Q: What does optB88-vdW//rev-vdW-DF2 give for (CH<sub>3</sub>)<sub>3</sub>CNH<sub>2</sub>* dissociation to (CH<sub>3</sub>)<sub>3</sub>CNH* + H* on PF<sub>3</sub>/Mo(110) with 3.6 PF<sub>3</sub> species/nm² (surface cell area 1.12 nm²) (remark: the same calculation in rev-vdW-DF2 missed its lab check on clean surfaces' barriers)?
A: The activation barrier relative to the adsorbed reactant is 0.95 eV and the coverage-induced shift of the transition-state energy from its clean-surface value, both relative to the gas phase is -0.28 eV.

Q: What does RPBE//rev-vdW-DF2 give for the reaction (CH3)2NNH2* → N(CH3)2* + NH2* on Rh(111) precovered with 9.9 F per nm² (1.01 nm² cell) (remark: the barrier may be too high, as the path starts above the reactants' lowest state)?
A: The activation barrier relative to the adsorbed reactant is 1.74 eV and the coverage-induced shift of the transition-state energy from its clean-surface value, both relative to the gas phase is -0.09 eV.

Task: estimate the r²SCAN+rVV10//rev-vdW-DF2 result for CHCHCHCC(ads) → CCHCHCC(ads) + H(ads) on the Ir(100) surface (remark: the same calculation in rev-vdW-DF2 missed its lab check).
Answer: activation barrier relative to the adsorbed reactant 1.29 eV